Within r2SCAN, Li solute in cubic TiRu (space group Pm-3m) (rich limits set by the pure elements or spontaneous vacancies, ignoring other compounds) (remark: this method missed its lab check; this route is in doubt) is found to have an equilibrium activation energy for diffusion by the Ru vacancy mechanism, relative to its most stable site (Ru-rich limit) of 9.14 eV and an equilibrium activation energy Q for diffusion via Ru vacancies in the Ti-rich limit, measured from its lowest-energy site of 5.38 eV.